DFT results

[r²SCAN+rVV10//rev-vdW-DF2] AlCl2 adsorbed on the Mo(110) surface (remark: the same calculation in rev-vdW-DF2 missed its lab check; some starts fell apart, so it may be short-lived): formation energy (against Al(s), HCl(g) and H2(g)) = -3.98 eV
[optB88-vdW//rev-vdW-DF2] CH2C(CH)OH adsorbed on Ru(10-11) (remark: the same calculation in rev-vdW-DF2 missed its lab check): formation energy (against CH4(g), H2O(g) and H2(g)) = 2.28 eV
[r²SCAN+rVV10//rev-vdW-DF2] BC adsorbed on the Rh(211) surface (remark: the same calculation in rev-vdW-DF2 missed its lab check; the slab's lower magnetic state isn't used): formation energy (against BH3(g), CH4(g) and H2(g)) = -0.51 eV
[DFT-HSE06] O interstitial in low-density amorphous InGaZnO4 (5.24 g/cm³), at a site where it rests at charge 0 as a peroxide ion, with O bonded to Ga at 1.99 Å, In at 2.21 Å, and O bonded to Zn at 2.07 Å, In at 2.25 Å, Zn at 2.29 Å, Fermi level at the conduction band minimum, against ½O2 (remark: a learned potential made the glass; not checked against measurements, and a related check on crystals missed; one site in one model; includes a lasting rearrangement of the glass): formation energy (charge -2) = -1.44 eV
[optB88-vdW//rev-vdW-DF2] CCHCH(O)CHC adsorbed on the Ir(111) surface (remark: the same calculation in rev-vdW-DF2 missed its lab check): formation energy (against CH4(g), H2O(g) and H2(g)) = 5.64 eV